Computed values

r²SCAN gives Si substituting for C (SiC) in rock-salt TaC (1/27 substitution) a density of states N(E) averaged over approximately EF ± 0.4 eV of 0.301 states/eV per atom.

HISS predicts that a neutral Al vacancy in Y3CuAl3Ge2 [P31m] (27-atom cell) has a density of states N(E) averaged over approximately EF ± 0.4 eV of 0.341 states/eV per atom.

r²SCAN+SOC gives Ta substituting for Mo (TaMo) (site 2 of 2) in Mo3K2As3 [P-6m2] (1/12 substitution) a density of states N(E) averaged over approximately EF ± 0.4 eV of 0.445 states/eV per atom.

LDA gives Pb substituting for Sn (PbSn) (site 3 of 8) in ordered Sn0.5Ge0.4375Si0.0625 [P1] (1/16 substitution) a density of states N(E) averaged over approximately EF ± 0.4 eV of 0.106 states/eV per atom.

GGA-PBEsol predicts that a neutral O vacancy (site 4 of 4) in PdCuP2O7 [C2] (33-atom cell) (remark: not the ground state) has a density of states N(E) averaged over approximately EF ± 0.4 eV of 0.438 states/eV per atom, a spin polarisation near the Fermi level of -6.69 % and a largest atomic spin magnetic moment of 0.636 Bohr magnetons.

r²SCAN gives O substituting for N (ON) in Zr2Hf5N2 [C2/m] (1/8 substitution) a density of states N(E) averaged over approximately EF ± 0.4 eV of 0.798 states/eV per atom.

GGA-PBEsol gives Hf substituting for Zr (HfZr) in ZrSc2S3 [P63/mmc] (1/6 substitution) a density of states N(E) averaged over approximately EF ± 0.4 eV of 0.454 states/eV per atom.

r²SCAN+rVV10 gives neutral antisite Cu on the Zn sublattice (CuZn) (5-fold site) in AlZn3Cu4Ca2 [P-4m2] (30-site supercell) a density of states N(E) averaged over approximately EF ± 0.4 eV of 0.417 states/eV per atom.

HSE gives GaPt10Ir2Mn3 [P4mm] (middle pair) a density of states N(E) averaged over approximately EF ± 0.4 eV of 0.493 states/eV per atom, a spin polarisation near the Fermi level of 11.37 %, a net spin magnetization integrated over the cell of 13.91 Bohr magnetons and a largest atomic spin magnetic moment of 4.350 Bohr magnetons.

GGA-PBEsol gives neutral antisite Si on the Au sublattice (SiAu) in AuSrSi [P63/mmc] (24-site supercell) (remark: doubtful) a density of states N(E) averaged over approximately EF ± 0.4 eV of 0.443 states/eV per atom.

r²SCAN gives Sn3In5Au4Pd2 [P1] a density of states N(E) averaged over approximately EF ± 0.4 eV of 0.342 states/eV per atom.

HSE predicts that W substituting for Ta (WTa) in Zn2PtTa [P4mm] (1/8 substitution) has a density of states N(E) averaged over approximately EF ± 0.4 eV of 0.233 states/eV per atom.

r²SCAN predicts that Ir substituting for Co (IrCo) in NiCo [I41/amd] (1/16 substitution) has a density of states N(E) averaged over approximately EF ± 0.4 eV of 0.831 states/eV per atom, a spin polarisation near the Fermi level of -65.26 %, a net spin magnetization integrated over the cell of 40.04 Bohr magnetons and a largest atomic spin magnetic moment of 2.003 Bohr magnetons.

LDA predicts that SnSiCo6Ge4 [P6/mmm] (remark: doubtful) has a density of states N(E) averaged over approximately EF ± 0.4 eV of 0.564 states/eV per atom.

r²SCAN+SOC gives Sn substituting for Si (SnSi) (6-fold site) in Au3SrSi2 [P-1] (1/8 substitution) a density of states N(E) averaged over approximately EF ± 0.4 eV of 0.345 states/eV per atom.

r²SCAN predicts that Sb substituting for Ge in Ca5GaGe2 [I4/mcm] (1 in 8) has a density of states N(E) averaged over approximately EF ± 0.4 eV of 0.555 states/eV per atom.